{"formula": "tetragonal TbFe2B2", "sg": "I4/mmm", "xc": "r2SCAN", "wavelength of the dip in R(λ) [nm]": 520, "reflectivity at the dip wavelength [%]": 39}
{"formula": "tetragonal Mg12AgIn3", "sg": "P4/mmm", "xc": "r2SCAN", "wavelength of the dip in R(λ) [nm]": 510, "reflectivity at the dip wavelength [%]": 80}
{"formula": "monoclinic Sr2AlSi", "sg": "P21/m", "xc": "r2SCAN", "wavelength of the dip in R(λ) [nm]": 540, "reflectivity at the dip wavelength [%]": 38}
{"formula": "tetragonal Ba2PdPt4Sb3", "sg": "P-4m2", "xc": "r2SCAN", "wavelength of the dip in R(λ) [nm]": 700, "reflectivity at the dip wavelength [%]": 44}
{"formula": "Mg4NiAg", "sg": "P4/mmm", "xc": "r2SCAN", "wavelength of the dip in R(λ) [nm]": 720, "reflectivity at the dip wavelength [%]": 59}
{"formula": "tetragonal ordered TiFeRhIn0.5Al0.5", "sg": "P-4m2", "xc": "r2SCAN", "wavelength of the dip in R(λ) [nm]": 580, "reflectivity at the dip wavelength [%]": 47}
{"formula": "PrMgPt", "sg": "P-62m", "xc": "r2SCAN", "wavelength of the dip in R(λ) [nm]": 400, "reflectivity at the dip wavelength [%]": 35}
{"formula": "rhombohedral Sc4RuCu2In", "sg": "R-3m", "xc": "r2SCAN", "wavelength of the dip in R(λ) [nm]": 700, "reflectivity at the dip wavelength [%]": 41}
{"formula": "rhombohedral La8Rh3IrAu4", "sg": "R-3m", "xc": "r2SCAN", "wavelength of the dip in R(λ) [nm]": 420, "reflectivity at the dip wavelength [%]": 42}
{"formula": "hexagonal ordered Zr0.5Ti0.5As", "sg": "P-6m2", "xc": "r2SCAN", "wavelength of the dip in R(λ) [nm]": 460, "reflectivity at the dip wavelength [%]": 42}
{"formula": "orthorhombic MgSn", "sg": "Amm2", "xc": "r2SCAN", "wavelength of the dip in R(λ) [nm]": 480, "reflectivity at the dip wavelength [%]": 74}
{"formula": "tetragonal Sr2Ni4SnAs3", "sg": "P-4m2", "xc": "r2SCAN", "wavelength of the dip in R(λ) [nm]": 470, "reflectivity at the dip wavelength [%]": 26}
{"formula": "tetragonal MnAu2", "sg": "I4/mmm", "xc": "r2SCAN", "wavelength of the dip in R(λ) [nm]": 400, "reflectivity at the dip wavelength [%]": 34}
{"formula": "cubic ScRhPdSn", "sg": "F-43m", "xc": "r2SCAN", "wavelength of the dip in R(λ) [nm]": 580, "reflectivity at the dip wavelength [%]": 35}
{"formula": "rhombohedral Ba2AgAu6Si", "sg": "R-3m", "xc": "r2SCAN", "wavelength of the dip in R(λ) [nm]": 560, "reflectivity at the dip wavelength [%]": 48}
{"formula": "tetragonal Y5Bi4As", "sg": "I4/mmm", "xc": "r²SCAN+rVV10", "wavelength of the dip in R(λ) [nm]": 610, "reflectivity at the dip wavelength [%]": 39}
{"formula": "MoCrIr6", "sg": "P4/mmm", "xc": "r2SCAN", "wavelength of the dip in R(λ) [nm]": 740, "reflectivity at the dip wavelength [%]": 64}
{"formula": "tetragonal CuZn2GeSe4", "sg": "I-42m", "xc": "r2SCAN", "wavelength of the dip in R(λ) [nm]": 560, "reflectivity at the dip wavelength [%]": 21}
{"formula": "ScZr2Ru2", "sg": "Cmcm", "xc": "r2SCAN", "wavelength of the dip in R(λ) [nm]": 440, "reflectivity at the dip wavelength [%]": 48}
{"formula": "La4SbSeS2", "sg": "P2/m", "xc": "r²SCAN+rVV10", "wavelength of the dip in R(λ) [nm]": 640, "reflectivity at the dip wavelength [%]": 15}
{"formula": "monoclinic LaMg3Zn2", "sg": "C2/m", "xc": "r2SCAN", "wavelength of the dip in R(λ) [nm]": 420, "reflectivity at the dip wavelength [%]": 56}
{"formula": "cubic Ti8CN7", "sg": "Fm-3m", "xc": "r2SCAN", "wavelength of the dip in R(λ) [nm]": 510, "reflectivity at the dip wavelength [%]": 19}
{"formula": "hexagonal ordered Ti2CSe0.5S0.5", "sg": "P-6m2", "xc": "r2SCAN", "wavelength of the dip in R(λ) [nm]": 440, "reflectivity at the dip wavelength [%]": 33}
{"formula": "cubic ScMgCu2", "sg": "Fm-3m", "xc": "r2SCAN", "wavelength of the dip in R(λ) [nm]": 520, "reflectivity at the dip wavelength [%]": 37}